ScGa<sub>4</sub>BN<sub>6</sub> [P3m1]
functional: LDA
direction-averaged hole mass m<sub>h</sub> (harmonic mean): 0.707 m0